Crystal; Space group; Case; Theory; Remark; Result; experimental value
Na₂AlF₅; C2/m; -; mBJ; -; calculated band gap 11.7 eV; -
CaAgTaS₄; Cmcm; La atom occupying a Ca lattice site, 1 in 4; revTPSS; doubtful: it includes the strain energy of another functional's geometry; substitution energy E_sub 0.6 eV; -
Ca4MgTe5; Immm; -; DFT (PBEsol); -; atomic volume 30 Å3/atom; -
Ta₂Mo(101̄0) surface; P3̄m1; 11.9 Å film; vdW-DF3-opt1; doubtful: it includes the strain energy of another functional's geometry; surface energy γ 3.1 J m⁻²; -
indium bismuthide; P6̄m2; Sn atom occupying an In lattice site, 1 in 18; MACE-MPA-0 (machine-learned potential); -; substitution energy E_sub 0.0 eV; -
RbNaMg₂P₂; P4mm; neutral vacant P site (site 1 of 2), 24-atom cell, from the pure elements; r²SCAN+D3(BJ)-ATM; -; defect formation energy 3.9 eV; -
Sr₂BiI; R3̄m; -; DFT (PBEsol); without LO-TO splitting; highest-frequency Γ mode without LO–TO splitting 131 cm⁻¹; -
AlBN₂; R3m; neutral B-on-Al antisite defect, 52-atom cell; hybrid DFT (HSE06); -; "avg. 1NN radial relaxation around the defect (+ outward, − inward) -0.195 Å; maximum host-atom displacement 0.197 Å"; -
InGaAsSb; P1; -; hybrid DFT (HSE06); -; calculated HOMO-LUMO gap 0.072 eV; -
Hf2NiCu3Al2; P3m1; (11-20) surface, 6.2 Å film; hybrid DFT (HSE06); doubtful: it includes the strain energy of another functional's geometry; surface energy γ 2.0 J m⁻²; -
Rb₂In₂SeS₃; Pm; -; MN15; -; calculated band gap 3.5 eV; -
Ti₃MoC₃; Cmcm; Si atom occupying a C lattice site (site 2 of 2), 1 in 12; r²SCAN+SOC; -; N(E) within ~0.4 eV of E_F 0.355 states/eV per atom; -
rubidium calcium fluoride; P4/mbm; -; DFT (PBEsol); -; "elastic stiffness constant C33 114.3 GPa; elastic stiffness constant C44 22.00 GPa; Poisson's ratio ν_H in the Hill approximation 0.274; v_L (polycrystal) 4.963 km/s; polycrystalline transverse sound velocity 2.771 km/s; Θ_D (elastic) 355.0 K"; "RbCaF3 (cubic perovskite, Pm-3m): longitudinal speed of sound = 5.028 km/s (298 K, isotropic Hill average of measured single-crystal elastic constants, ultrasonic pulse), Debye temperature = 358.7 K (298 K, from elastic constants, from Hill-average sound velocities, ultrasonic pulse); RbCaF3 (perovskite, Pm-3m): Poisson's ratio = 0.27 (298 K, Hill average of measured single-crystal constants, ultrasonic pulse), transverse speed of sound = 2.821 km/s (298 K, Hill average of measured single-crystal constants, ultrasonic pulse)"
SrRuNiSi₂; I4̄m2; Pd atom occupying a Ni lattice site, 1 in 5; DFT (r2SCAN); -; "lattice parameter along the a axis 4.044 Å; length of lattice vector c 10.77 Å; average distance from the impurity site to the 4 nearest atoms 2.423 Å; change in average atomic volume 0.779 %"; -
Y₄Ag₂ZnAl(101̄0) surface; R3̄m; 7.3 Å film; DFT (r2SCAN); -; "⟨d_NN⟩ 2.995 Å; geometric slab thickness excluding atomic radii 5.876 Å; shortest interatomic distance d_min 2.858 Å"; -
Sr₂MgCu₃As₄; P4̄m2; neutral vacant As site (site 1 of 3), 40-atom cell, from the pure elements; r²SCAN+SOC; doubtful: it includes the strain energy of another functional's geometry; defect formation energy 0.7 eV; -
MgTi₅N₆; C2/m; -; HSE12s; -; calculated band gap 0.0 eV; -
NiSi2; Fm-3m; Ru substituting for Si, 1 in 16; hybrid DFT (HSE06); -; N(E) within ~0.4 eV of E_F 0.273 states/eV per atom; -
SrPtTeO₆(112̄0) surface; P312; 7.9 Å film; hybrid DFT (HSE06); -; "⟨d_NN⟩ 1.953 Å; geometric slab thickness excluding atomic radii 7.246 Å; shortest interatomic distance d_min 1.810 Å"; -
Sc₂Zr₃N₄; P3̄m1; In atom occupying a Sc lattice site, 1 in 8; MACE-MPA-0 (machine-learned potential); -; substitution energy E_sub 5.3 eV; -
LaCo₂Ga₅(100) surface; Immm; 4.0 Å film; BEEF-vdW; doubtful: it includes the strain energy of another functional's geometry; surface energy γ 1.2 J m⁻²; -
Rh₄Ni₅(100) surface; I4/mmm; 15.5 Å film; r²SCAN+rVV10; doubtful: it includes the strain energy of another functional's geometry; surface energy γ 2.9 J m⁻²; -
Gd₂Pd₄SiGe₃; Amm2; -; HISS; -; calculated band gap 0.0 eV; -
Rh₂ZnB; P2₁/m; -; hybrid DFT (HSE06); -; calculated band gap 0.0 eV; -
Nb2Te3; P21/m; -; r²SCAN+SOC; doubtful: it includes the strain energy of another functional's geometry; formation energy -0.5 eV per atom; -
Y₅SnS₄; I4/m; -; MACE-MPA-0 (machine-learned potential); without LO-TO splitting; highest-frequency Γ mode without LO–TO splitting 256 cm⁻¹; -
half-Heusler MgNiSb; F-43m; In substituting for Mg, 1 in 8; rSCAN; doubtful: it includes the strain energy of another functional's geometry; substitution energy E_sub 0.6 eV; -
MgNb₂Ir₃; P4/mmm; neutral Ir-on-Mg antisite defect, 24-atom cell; DFT (PBEsol); -; N(E) within ~0.4 eV of E_F 0.899 states/eV per atom; -
Hf₂TiSnS₈; P3m1; -; HISS; -; "calculated widest DOS gap near the Fermi level E_F 1.663 eV; calculated HOMO-LUMO gap 1.663 eV"; -
lead diselenide; I4/mcm; Sn atom occupying a Se lattice site, 25% Sn; hybrid DFT (HSE06); -; calculated HOMO-LUMO gap 0.000 eV; -
VPd6Au2; C2/m; -; DFT (PBEsol); -; mean interatomic distance between gold and its 12 nearest neighbouring atoms 2.755 Å; -
CaFeNiAs2; I-4m2; (100) surface, 4.0 Å film; DFT (r2SCAN); not the ground state; calculated band gap 0.0 eV; -